Computed values

Formula & Symmetry & Theory & Result \\
\hline
CuInO & P3, #143 & r2SCAN meta-GGA & D$_{calc}$ 7.91 g cm⁻³; energy relative to the most stable decomposition products 93 meV atom⁻¹; cohesive energy per atom 3.99 eV/atom; total DOS at the Fermi energy 0.14 per eV per atom \\
Li$_5$Fe$_3$O$_8$ & C2, #5 & r²SCAN+U & V/N 8.6 Å^3/atom \\